Simulation summary

- monoclinic ZrO2 (P21/c), Mn on Zr's site, charge 0, spin 3/2, about C1 symmetry, nucleus: Zr with 7 O at 2.06 to 2.28 Å, 3.3 Å from the atom with the most spin: hybrid DFT (HSE06) (remark: hardly checked against measurements for such a metal; the isotropic part is numerically unsure by about 3 MHz; the isotropic part lacks core polarization) smallest-magnitude principal value of the ⁹¹Zr hyperfine tensor -2.66 MHz, A(⁹¹Zr) principal value (middle in magnitude) -3.15 MHz, largest-magnitude principal value of the ⁹¹Zr hyperfine tensor -4.28 MHz